formula; symmetry; system; functional; remark; result
monoclinic hafnium oxide; -; substitutional P impurity at the Hf site, charge 0, spin 1/2, about C1 symmetry, nucleus: O with 1 P at 1.57 Å and 2 Hf at 2.22 to 2.26 Å, 1.57 Å from the atom with the most spin; HSE06; this charge is never the stable one; "a_iso(¹⁷O) -37.5 MHz; anisotropic part b of the ¹⁷O hyperfine interaction (A∥ = a_iso + 2b) -16.8 MHz; nuclear quadrupole coupling constant of ¹⁷O -5.74 MHz; η 0.36; spin-up minus spin-down electron count in the atom's Voronoi cell 0.089 electrons; atomic s spin population ρ_s (PAW sphere) 0.005 electrons"
gas-phase dissociative ionization e⁻ + InMe2(vinyl) → InMe(vinyl)⁺ + CH3 + 2 e⁻; -; -; CCSD(T)//ωB97X-D3(BJ); not checked against measurements; thermochemical threshold at 0 K 8.67 eV
Al (aluminum); Fm-3m; interstitial N paired with Ru substituting for Al, 108-site supercell, 3.45 Å apart, sharing 2 host neighbours, N beside 4 Al; r2SCAN; "not checked against measurements; may not be converged with the k-mesh"; binding energy of the complex (positive if association is favoured) -0.016 eV
ordered Na0.5Li2.5Sn2; R3m; r2SCAN structure; r2SCAN; -; "ρ₀λ product along a (constant mean free path approximation) 35.5 ×10⁻¹⁶ Ω m²; product of bulk resistivity and electron mean free path for current along c, with constant mean free path 37.7 ×10⁻¹⁶ Ω m²; resistivity scaling figure of merit ρλ (constant-λ approximation, from orientation-averaged σ) 36.2 ×10⁻¹⁶ Ω m²"
clean Mo(110) surface; -; "reaction MoO2Cl2 → MoO2Cl* + Cl* at a full inhibitor layer of acetylacetone (enol) (bound by Hacac → C5H7O2* + ½ H2; 3.3 per nm²), 1.54 nm² cell, gas at 10 Pa"; transition-state theory on r²SCAN+rVV10; "not checked against measurements; an unconfirmed saddle; the adsorbed precursor is ionized, so this holds only at about one per cell; the product can fall back, so it assumes a further step that takes 1 s; with estimated vibrations"; "log10 of the net rate per site in s⁻¹ at 250 °C, ignoring competing reactions -18.1; log10 of the net rate per site in s⁻¹ at 400 °C, ignoring competing reactions -17.3; log10 of the net rate per site in s⁻¹ at 550 °C, ignoring competing reactions -16.7"
rocksalt titanium carbide; Fm-3m; substitutional Ge impurity at the Ti site; RPBE; not checked against measurements; "relaxation volume 0.9 Å3; rate of change of formation energy with (001) in-plane biaxial tensile strain -20 meV/%; slope of defect formation energy vs. axial tensile strain, uniaxial stress in the [100] direction -8 meV/%"
the gas-phase dissociation Si(SiMe3)Cl3 → Si(SiMe3)Cl2 + Cl; -; -; B2GP-PLYP-D3(BJ)//ωB97X-D3(BJ); not checked against measurements; 0 K bond dissociation energy 4.56 eV
bare Mo(110) surface against a hydroxylated ZrO2(-111) surface of the monoclinic phase, with 4.5 bridging OH per nm²; -; "initial uptake of MoO2Cl2 after the inhibitor acetylacetone (enol) (100 Pa; a layer with a one-molecule gap in each cell wherever it stays), precursor at 10 Pa"; transition-state theory on optB88-vdW//r²SCAN+rVV10 (no better than guessing on published processes); "r2SCAN+rVV10 missed its lab check on sticking probabilities; first steps on ideal surfaces, not a film's selectivity; the limits are for a further step that takes 1 s or no time; this approach missed its lab check on selectivity; uptake on Mo(110) may be too high; uptake on ZrO2 is rough"; "lower limit of log_10[R_uptake(Mo(110))/R_uptake(ZrO2)] at 550 °C -4.1; maximum log10 ratio of uptake rates, Mo(110) over ZrO2, at 550 °C (upper bound) 0.0"
Si(100)-(2×1), with one H on each dimer atom; -; ordered monolayer of the alkene C10H20 (Si-H* + R-CH=CH2 → Si-CH2CH2R*, R = octyl), 3.38 molecules per nm², 2 per cell; rev-vdW-DF2; "this kind of calculation missed its lab check; such tilts were far too large"; average tail tilt angle from the surface normal 57 degrees
β-silicon carbide; -; substitutional Y impurity at the C site, charge +3, Y relaxed off the site, no free-carrier scattering; HSE06 (partly with r²SCAN force constants) + T-matrix and Boltzmann transport; "the same calculation in r2SCAN missed its lab check on dopants that give free carriers; the defect's scattering is probably a little low; may not be converged in the phonon mesh; from a small supercell, whose images affect the defect strongly"; "defect concentration giving Δκ_L/κ_L,0 = −10% at 300 K 1.6e+18 cm^-3; defect concentration giving Δκ_L/κ_L,0 = −50% at 300 K 2.2e+19 cm^-3"
Zr-doped rocksalt AlN with Zr on 12.5% of cation sites and charge-compensating cation vacancies on 4.17%; -; stress-free, one quasi-random Al40Zr6N48 cell; LDA; the same calculation in r2SCAN+rVV10 missed its lab check; total energy difference with respect to the wurtzite phase 120.0 meV per formula unit
amorphous 2:1:3 indium-gallium-zinc oxide; -; "Ga atom (neighbours O at 1.82, 1.85 and 1.87 Å; H at 1.59 Å; nearest metal Zn at 3.03 Å; 1.59 Å from the defect) at an O vacancy holding one H (charge -1; as H on metal; the missing O was bonded to 1 In, 1 Ga and 2 Zn; nearest metals In at 1.9 Å, Ga at 1.9 Å, Zn at 2.4 Å, Zn at 2.4 Å and Zn at 3.4 Å)"; r²SCAN ΔSCF; "not checked against measurements; a learned potential made the glass; it may ionize in a larger cell; metals trap two of the electrons, and in HSE06 such forms are almost never as stable as charge +1; without the cell's charged background, about 0.2 eV higher per unit of positive charge"; Ga 2p core-level shift (CLS) from the mean Ga binding energy in the pristine film 0.14 eV
zincblende gallium arsenide; F-43m; Ga monovacancy next to a substitutional N impurity at the As site, charge -3, atom: N with 3 Ga at 1.92 Å, part of the defect; r2SCAN; -; net Bader charge on N in the ground state -1.34 e
gaseous CI⁻; -; triplet, anion of: iodomethylidyne radical; PBE0-D3(BJ)//ωB97X-D3(BJ); the singlet is spin-contaminated, so the true gap is probably about twice this; singlet–triplet splitting ΔE_ST (singlet minus triplet, no ZPE) 0.35 eV
interstitial C at the coincidence interface of tetragonal WSi2(110) with Si-terminated 3C-SiC(111); -; one solute atom per 0.71 nm², matched at 4:9 surface cells, rotated by 0.2°, SiC strained by -1.7% and -2.5%; RPBE; "the same calculation in r2SCAN missed its lab check; an idealized interface, with no sites tried inside the SiC; includes a transfer of charge that parted faces wouldn't have"; Rice-Wang change in work of separation per solute atom, solute on the SiC fracture surface (negative if embrittling) -0.22 eV
GaAs (F-43m) with Si replacing 3.12% of the As atoms (6.9×10²⁰ cm⁻³); -; periodic array of neutral dopants, at the undoped r2SCAN lattice, no spin-orbit coupling; r2SCAN; not checked against measurements; hole–dopant scattering potential (rms matrix element × cell volume) for states 0.55 Å⁻¹ apart and 0.27 eV from the band edge 59 eV Å³